Calculated properties

Formula  Space group  Theory  Remark  Magnetic moment per atom [μ_B/atom]
SnIrLa3  Pnma  DFT-r2SCAN  -  0.00
VInO4-V  -  DFT-HSE06  -  0.00
HgAg2SiSe4  Pmn2_1  r2SCAN+rVV10  -  0.00
DyKO2  R-3m  DFT-r2SCAN  4f moments left out  0.00